First-principles data

compound & symmetry & system & method & result \\
\hline
monoclinic LiNiP$_2$O$_7$ & C2, No. 5 & - & PBEsol & mean atomic volume 9.9 Å³ per atom \\
orthorhombic TaNb & Cmmm, No. 65 & - & SevenNet-l3i5 (machine-learned potential) & bulk modulus B 185 GPa \\
tetragonal CdSc$_2$Te$_4$ & I$\bar{4}$, No. 82 & uniaxial strain ∥ [001]: -4.5%, transverse dimensions constant & PBE & electron band mass 0.56 m0 \\
cubic Sn$_3$SiC$_4$ & P$\bar{4}$3m, No. 215 & +1.6% equibiaxial strain in (001), other strain components zero & LDA & lowest optical-branch frequency at the BZ center (negative for an imaginary mode) 141.5 cm^-1; mean electronic dielectric constant ε$_∞$ 9.298; direction-averaged n(0) 3.049 \\